We ran LAK on r²SCAN geometries on an O atom (neighbours Ga at 1.83 Å (which has 4 O), In at 2.16 Å (5 O), In at 2.33 Å (6 O), In at 2.44 Å (5 O); 3.4 Å from the defect) at an O vacancy with one H 2.1 Å away (charge 0; as H on metal; the missing O was bonded to 2 In and 1 Zn; the metals nearest to the vacant site are In at 2.1 Å, In at 2.1 Å, Zn at 2.4 Å, Zn at 3.6 Å and Zn at 3.6 Å) in low-density non-crystalline InGaZnO4 (mass density 5.53 g/cm³) (remark: not checked against measurements; a learned potential made the glass; the structure isn't a minimum in HSE06; it may ionize in a larger cell; this form is never the stable one in HSE06) and found that its oxygen-17 isotropic hyperfine coupling (HFC) is -47.2 MHz, its ¹⁷O hyperfine tensor eigenvalue closest to zero is -41.5 MHz, its principal ¹⁷O HFCC (middle in magnitude) is -41.7 MHz and its principal ¹⁷O hyperfine coupling constant of largest magnitude is -58.6 MHz.
When an O atom (neighbours Ga at 1.88 Å (which has 5 O), Ga at 1.89 Å (3 O), Zn at 2.01 Å (4 O); 2.89 Å from the defect) at an O vacancy (charge +1; the missing O was bonded to 3 Ga; nearest metals Ga at 1.9 Å, Ga at 2.1 Å, Ga at 2.9 Å, Ga at 3.0 Å and Zn at 3.5 Å) in amorphous GaZnO_x (Ga/Zn = 5/1) is calculated with r2SCAN (remark: not checked against measurements; a learned potential made the glass; this form is never the stable one in HSE06), the oxygen-17 isotropic hyperfine coupling (HFC) is -47.9 MHz, the ¹⁷O hyperfine tensor eigenvalue closest to zero is -36.6 MHz, the principal ¹⁷O HFCC (middle in magnitude) is -36.8 MHz and the principal ¹⁷O hyperfine coupling constant of largest magnitude is -70.1 MHz.